orthorhombic MnO₃Y(100) [Pnma, orthorhombic] by band alignment (HSE06, as a correction to r²SCAN) -> ΔEc relative to InP (HSE06) 1.21 eV, HSE06 hole injection barrier from InP 0.16 eV, limiting band-offset barrier for carriers from InP at the most stable face (HSE06) 0.16 eV
Nb₂Ta₄W₃(109) [I4/mmm, tetragonal] by r2SCAN -> surface energy γ 2.8 J/m2
Y2Ni4Ga3 [R-3m], (11-29) surface, no spin by r2SCAN -> surface energy γ 1.3 J/m2
MgS₄Zr₂ [Cmmm, orthorhombic] by r2SCAN -> bulk modulus B 98 GPa
Ni4Si [I4/m], (121) surface by BEEF-vdW, on RPBE's structures -> energy of adsorption Ead of hydrogen at the BEEF-vdW level -0.52 eV, energy of adsorption Ead of sulfur at the BEEF-vdW level -1.87 eV, E_ads(H) − E_ads(S) (BEEF-vdW) 1.35 eV
Pd₄Se(112) [P4̄2₁c, tetragonal] by the study of adsorption in HSE06+D4 (starting from r²SCAN's structures) (remark: on one of two sides that nearly tie) -> E_ads of OH (HSE06+D4) 0.25 eV, difference in adsorption energies (O minus OH) at the HSE06-D4 level 1.39 eV
InN₂Sc [Pna2₁, orthorhombic] by HSE06 -> smallest HSE06 direct gap between the first and second conduction bands near the band edge (up to 5 eV) 1.49 eV
BiGa(BO3)2 [C2] by the study of doping limits (r²SCAN, against HSE06's band edges) -> EC − EF at the n-type doping limit 1.12 eV
S₂TeZn₃ [Cc, monoclinic], Naᵢ by the study of a defect (r²SCAN, against HSE06's band edges) -> mid-gap defect formation energy in the most favourable chemical-potential limit 1.23 eV, energy to form the interstitial from its elemental reservoir at a mid-gap Fermi level 0.10 eV
NaCl-type AsZr by r2SCAN -> bulk modulus B 126 GPa
Ge₂Ir₂Sr [I4/mmm, tetragonal] by LDA -> shear modulus 77 GPa, Young's modulus of elasticity 191 GPa
Ac₃N₂ [R3̄m, rhombohedral] by r²SCAN+D4 -> theoretical density 9.28 g cm⁻³, ΔE vs. competing phases 31 meV atom⁻¹, DOS at EF 0.62 per eV per atom
FeIr7 [Fm-3m] by r2SCAN -> net magnetic moment μ 0.0 μB/atom
CuCd2InS4 [I-42m], (101) surface by r²SCAN+rVV10 -> surface energy γ 0.7 J/m2
AlO₄V [P1̄, triclinic] by HSE06 -> mean atomic volume 12 Å3/atom
Tm2PdAs [P21/m] by r2SCAN -> mean atomic volume 21 Å3/atom
RbFe2P2 [I4/mmm] by r2SCAN -> shear modulus 30 GPa, Young's modulus of elasticity 72 GPa
ZnC6O3NH14Cl [P-1] by r²SCAN+rVV10 -> self-trapped hole level depth 2.10 eV, EST (hole) 0.953 eV
Pd₃Sb₃Sr₂ [Immm, orthorhombic] by r²SCAN+rVV10 -> enthalpy of formation -0.9 eV/atom
Hg₂MgPd₅ [I4/mmm, tetragonal] by r2SCAN -> net magnetic moment μ 0.0 μB/atom
Mn₃Ni₅ [P4/mmm, tetragonal] by r2SCAN -> mean atomic volume 11 Å3/atom
LiNb₈O₁₀ [I4₁/amd, tetragonal] by r2SCAN -> elongation of the equilibrium morphology 1, flatness of the crystal's equilibrium form 1.406, fraction of the Wulff shape covered by the predominant {hkl} family 38 %, ⟨γ⟩_Wulff 1.14 J/m2, formation energy ΔEf for a 5 nm crystallite -2.179 eV/atom, sphericity (Wulff construction) 0.89
Zr2IrGa8 [P4/mmm] by r2SCAN -> net magnetic moment μ 0.0 μB/atom
Hg3Cd8SnS12 [P1] by HSEsol -> theoretical band gap in the presence of spin-orbit coupling 1.13 eV, theoretical density 5.50 g cm⁻³, ΔE vs. competing phases 47 meV atom⁻¹
N₅ScZr₄(001) [I4/m, tetragonal] by r2SCAN -> adsorption energy of intact H₂O (r²SCAN) -0.63 eV
FeNi₁₅Sb₄ [P4/mmm, tetragonal] by r2SCAN -> enthalpy of formation -0.1 eV/atom
CoPaZr [Fddd, orthorhombic] by r2SCAN -> enthalpy of formation -0.2 eV/atom
Al₆CoFe₅ [P2/m, monoclinic] by r²SCAN, from the Fermi surface -> average plasma frequency ωp 2.27 eV
L12 AgCu₃, temperature: 1600 by PET-MAD, by classical dynamics at 300 K -> linear thermal expansion coefficient at 300 K from molecular dynamics with a universal interatomic potential 20.1 ppm/K
Cd₃Se₄Zn [P4̄3m, cubic] by r2SCAN -> mean atomic volume 27 Å3/atom
tetragonal rutile O₂Sn by r2SCAN -> EST (hole) 0.19 eV, self-trapped hole level depth 1.11 eV
Ba15ZnO4F24 [Cm] by r2SCAN -> enthalpy of formation -3.8 eV/atom